Computed values

HSE gives orthorhombic CsMoO6V (space group #74) a theoretical band-gap energy of 2.66 eV.